First-principles data

| crystal | case | functional | remark | aluminum 2p binding energy minus its average over the amorphous Al2O3 region 3 to 5.5 Å away from the metal [eV] |
|---|---|---|---|---|
| sandwich of non-crystalline Al2O3 between TaN(001) slabs (oxygen content raised by 4.8 atoms per nm²) | Al atom (bonded to 4 O at 1.75 to 1.79 Å; 5.0 Å into the amorphous Al2O3 from the electrode's outer plane) in a stack | LAK ΔSCF on r2SCAN geometries | atoms' shifts narrowly missed their lab check; one small model of the interface; the stack has a lower, rebuilt form; the shift's zero is unsure by a few tenths of an eV; the frozen core made Al's shifts 12% off in test molecules | 0.09 |